Simulation summary

Task: estimate the PBEsol result for In3Ru (No. 136).
Answer: bulk modulus 97 GPa

Task: estimate the PBEsol result for hexagonal tungsten trioxide (No. 191) (-1% biaxial strain in the (11-20) plane) (remark: doubtful).
Answer: hole mass (harmonic mean over directions) 1.844 m_e